Calculated properties

aqueous cleavage of the Si-N bond of SiCl(OH)2-NHSiH3 (a cluster model of nitride with leftover Cl) by HF2⁻, 3 further explicit waters, etchant at 1 mol/L by ωB97M-V/SMD//B3LYP-D4 (remark: this method missed its lab check) → electronic energy of the reactant complex relative to the isolated reactants -54.4 kJ mol⁻¹, electronic energy of the post-reactive complex measured from the reactants at infinite separation -126.8 kJ mol⁻¹
decomposition of adsorbed Mo(CO)<sub>2</sub> to adsorbed Mo(CO) and CO over the Mo/N-terminated (001) surface of β-Mo<sub>2</sub>N by harmonic transition-state theory on optB88-vdW//rev-vdW-DF2 (remark: the same calculation in rev-vdW-DF2 missed its lab check on barriers; the surface itself rearranges; the saddle has no imaginary mode on a rigid slab) → log10 of the forward rate constant in s⁻¹ at 200 °C 2.4, log10 of the forward rate constant in s⁻¹ at 300 °C 4.3, log10 of the forward rate constant in s⁻¹ at 400 °C 5.6
orthorhombic Al<sub>2</sub>Ti [Cmmm], hop of a host Al atom into an adjacent Al vacancy, 2.71 Å hop between equivalent Al 4j sites, jump vector (0.5, -0.15, 0) in fractional coordinates, a < b by DFT (PBEsol) (remark: not checked against measurements) → migration barrier 0.59 eV
Hf<sub>0.5</sub>Zr<sub>0.5</sub>O<sub>2</sub> with the monoclinic P21/c structure and 6.25% cationic substitution by Si, +1% biaxial strain relative to the polar phase's (001) plane, lowest-energy orientation for this phase, one Hf<sub>15</sub>Zr<sub>15</sub>Si<sub>2</sub>O<sub>64</sub> SQS cell by DFT-LDA (remark: not checked against measurements) → orientationally averaged static dielectric constant, clamped cell 18.0, static permittivity normal to the film at fixed strain, with its long axis in the film's plane and its twofold axis in the film's plane 20.4, one third of the trace of the optical dielectric tensor 5.03, lowest principal clamped static permittivity ε^S 15.7, intermediate principal component of the static permittivity tensor (clamped) 17.9, largest principal static dielectric constant at fixed strain 20.5
Si substituting for Ni at the metastable form of the coincidence interface of Si-terminated NiSi2(111) with N-terminated TiN(111), one antisite atom per 0.88 nm², matched at 7:12 surface cells, rotated by 10.9°, TiN strained by -2.8% and -2.8% by RPBE (remark: the same calculation in r2SCAN missed its lab check; an idealized interface, with no sites tried inside the TiN; the clean interface may be only metastable; the conductor would break within itself first; the fracture surfaces are metastable) → ΔW<sub>sep</sub> per antisite (Rice–Wang), antisite on the NiSi<sub>2</sub> fracture surface, negative if embrittling -0.60 eV
gas-phase reaction SiH3(nPr) → SiH4 + propene by transition-state theory on r2SCAN-D4//PBE0-D3(BJ) (remark: not checked against measurements) → log10 of the HPL rate constant k∞ in s⁻¹ at 200 °C -19.7, log10 of the HPL rate constant k∞ in s⁻¹ at 300 °C -14.0, log10 of the HPL rate constant k∞ in s⁻¹ at 400 °C -9.9
elemental silicon, Be<sub>Si</sub> by DD-RSH-CAM (remark: a further charge may be stable) → highest stable charge state 0.00 e, lowest charge state that is stable -2 e
N_O in amorphous In-Zn oxide (In:Zn = 1:1), 3-fold O site, pre-defect distances 1.87/1.95 Å to Zn and 2.03 Å to In by HISS (remark: a learned potential made the glass; not checked against measurements, and a related check on crystals missed; a single hole may be bound too weakly; one site in one model) → trap depth E<sub>c</sub> − E<sub>t</sub> (0/+) 1.16 eV, trap depth E<sub>c</sub> − E<sub>t</sub> (-/0) 0.53 eV, trap level E<sub>t</sub> − E<sub>v</sub> (0/+) 1.79 eV, trap level E<sub>t</sub> − E<sub>v</sub> (-/0) 2.42 eV